DFT results

| compound | space group | case | method | result | experiment |
|---|---|---|---|---|---|
| Pd6CaAs4 | P-6m2 | - | r2SCAN | net magnetic moment μ 0.0 Bohr magnetons per atom | - |
| TaBO4 (tantalum borate) | I41/amd | gap: G0W0, wavelength: 589, thickness: 500 | G₀W₀@r²SCAN | one-shot GW gap Eg to which the spectrum is adjusted 5.63 eV | - |
| 24R-SiC | R3m | - | DD-RSH-CAM | computed fundamental gap at the DD-RSH-CAM level 2.83 eV | band gap = 2.73 eV (24R) |
| AuErRaSe3 | Cmcm | - | r²SCAN+rVV10 | average volume per atom 27 Å³ per atom | - |